Relaxed structures from a DFT study of the reaction Mo(acac)3* → Mo(acac)2* + acac* on Mo(110) precovered with 11.4 Si per nm²

They can include metastable forms and reference structures, such as a clean host or a free molecule. Learned potentials proposed many of the starting structures, and made any amorphous part.

A slab (Mo100Si20), relaxed in rev-vdW-DF2 with the first 50 atoms held:
120
Lattice="13.6343 0 0 -4.5448 12.8545 0 0 0 32.5" pbc="T T F"
Mo 0 0 6
Mo 2.727 0 6
Mo 5.454 0 6
Mo 8.181 0 6
Mo 10.907 0 6
Mo -0.909 2.571 6
Mo 1.818 2.571 6
Mo 4.545 2.571 6
Mo 7.272 2.571 6
Mo 9.998 2.571 6
Mo -1.818 5.142 6
Mo 0.909 5.142 6
Mo 3.636 5.142 6
Mo 6.363 5.142 6
Mo 9.089 5.142 6
Mo -2.727 7.713 6
Mo 0 7.713 6
Mo 2.727 7.713 6
Mo 5.454 7.713 6
Mo 8.181 7.713 6
Mo -3.636 10.284 6
Mo -0.909 10.284 6
Mo 1.818 10.284 6
Mo 4.545 10.284 6
Mo 7.272 10.284 6
Mo 0.909 1.286 8.227
Mo 3.636 1.286 8.227
Mo 6.363 1.286 8.227
Mo 9.089 1.286 8.227
Mo 11.816 1.286 8.227
Mo 0 3.856 8.227
Mo 2.727 3.856 8.227
Mo 5.454 3.856 8.227
Mo 8.181 3.856 8.227
Mo 10.907 3.856 8.227
Mo -0.909 6.427 8.227
Mo 1.818 6.427 8.227
Mo 4.545 6.427 8.227
Mo 7.272 6.427 8.227
Mo 9.999 6.427 8.227
Mo -1.818 8.998 8.227
Mo 0.909 8.998 8.227
Mo 3.636 8.998 8.227
Mo 6.363 8.998 8.227
Mo 9.089 8.998 8.227
Mo -2.727 11.569 8.227
Mo 0 11.569 8.227
Mo 2.727 11.569 8.227
Mo 5.454 11.569 8.227
Mo 8.181 11.569 8.227
Mo 4.543 2.546 10.449
Mo 7.275 2.548 10.449
Mo 9.995 2.549 10.445
Mo -1.814 5.149 10.436
Mo 0.912 5.133 10.43
Mo 3.642 5.147 10.435
Mo 6.365 5.138 10.419
Mo 9.094 5.142 10.436
Mo -0.003 7.721 10.429
Mo 2.722 7.706 10.436
Mo 5.449 7.712 10.436
Mo 8.178 7.716 10.42
Mo 10.901 7.707 10.435
Mo -3.635 10.309 10.448
Mo 4.548 10.305 10.445
Mo 7.268 10.306 10.449
Mo 0 0.003 10.462
Mo 2.727 0 10.459
Mo 10.91 0.009 10.459
Mo 1.818 2.55 10.453
Mo -0.905 2.56 10.466
Mo -0.909 10.305 10.453
Mo 1.813 10.294 10.466
Mo 3.633 12.845 10.459
Mo 0.909 12.852 10.462
Mo 0.032 3.895 12.644
Mo 2.779 3.877 12.626
Mo 5.499 3.866 12.601
Mo 8.217 3.878 12.634
Mo 10.927 3.865 12.606
Mo 7.271 6.427 12.615
Mo -1.871 8.978 12.625
Mo 0.876 8.959 12.644
Mo 3.615 8.988 12.606
Mo 6.326 8.975 12.635
Mo 9.044 8.989 12.601
Mo 0.882 1.278 12.668
Mo 3.606 1.268 12.676
Mo 6.338 1.257 12.66
Mo 9.052 1.262 12.664
Mo 11.789 1.278 12.689
Mo -0.901 6.44 12.65
Mo 1.809 6.414 12.651
Mo 4.55 6.423 12.685
Mo 9.994 6.432 12.687
Mo -2.697 11.586 12.675
Mo 0.026 11.577 12.667
Mo 2.753 11.575 12.688
Mo 5.49 11.592 12.664
Mo 8.205 11.597 12.659
Si 7.395 2.427 14.646
Si 1.891 2.497 14.648
Si -0.981 10.356 14.647
Si 7.147 10.427 14.647
Si 4.755 2.349 14.659
Si 10.101 2.414 14.658
Si -0.74 2.451 14.672
Si -1.334 4.935 14.696
Si 2.239 7.921 14.697
Si 1.645 10.405 14.673
Si 4.44 10.439 14.658
Si 9.787 10.507 14.658
Si 4.485 4.782 14.82
Si 7.039 4.957 14.759
Si 7.514 7.894 14.755
Si 10.057 8.076 14.822
Si 9.829 4.83 14.851
Si 2.006 4.953 14.887
Si -1.098 7.9 14.885
Si 4.709 8.022 14.853
